First-principles data

Calculations on a V(P)⁰ center in cristobalite-type boron orthophosphate (I-4, No. 82) (periodic cell with 48 atoms) with r2SCAN (remark: doubtful: the run may have ended in a false, metastable or unconverged electronic or spin state) yield a net spin magnetic moment per cell of 1 μB and a highest spin magnetic moment among all atomic sites of 0.141 μB.